Calculated properties

We ran DD-PBE0 on r2SCAN geometries on an additional lanthanum atom in the amorphous SiO₂ matrix (q = +1, EF = Eg/2 above the VBM, average of the lowest-energy sites of all cells) (remark: not checked against measurements; a learned potential made the glass) and found that its solution energy (against a free La atom) is -5.66 eV.